| crystal | symmetry | case | theory | DOS within ~0.4 eV of E_F [states/eV per atom] |
|---|---|---|---|---|
| orthorhombic GeS | Amm2, No. 38 | Sb_Ge (4-fold site), 1/12 substitution | v2-sregTM | 0.155 |